Simulation summary

Q: What does DFT-r2SCAN give for an In atom (bonded to 6 O; 3.62 Å from the defect) at an O vacancy (charge +2; the missing O was bonded to 2 Ga and 1 Zn; nearest metals Ga at 2.3 Å, Zn at 2.4 Å, Ga at 2.4 Å, Ga at 3.1 Å and In at 3.5 Å) in amorphous form of InGaZnO$_{4}$ (remark: not checked against measurements; a learned potential made the glass; without the cell's charged background, about 0.2 eV higher per unit of positive charge; with the core hole its sign may differ)?
A: The initial-state contribution to the In 1s binding energy shift from the average over In atoms in the defect-free film is -0.18 eV and the In 1s binding energy shift in the initial-state approximation, relative to the same atom without the defect is 0.00 eV.